Compound & Case & Theory & Remark & Result \\
\hline
Al(CH3CH(CH2)CH3)2Cp adsorbed on Al-terminated Al3Ta(110) & - & RPBE//rev-vdW-DF2 & the same calculation in rev-vdW-DF2 missed its lab check; some starts fell apart, so it may be short-lived & formation energy relative to gas-phase Al(CH3CH(CH2)CH3)2Cp 0.80 eV; formation energy referenced to solid Al and gas-phase CH4 and H2 13.65 eV \\
Ir(111), with a quarter layer of O in fcc hollows (2×2), after adsorbing 15.7 Cl per nm² & reaction Cl(g) → Cl(surface), lateral cell area of 1.02 nm² & RPBE//r2SCAN+rVV10 & r2SCAN+rVV10 missed its lab check; a rebuilt layer, which a real surface needn't reach & cumulative average reaction energy up to this coverage, starting from zero -1.64 eV \\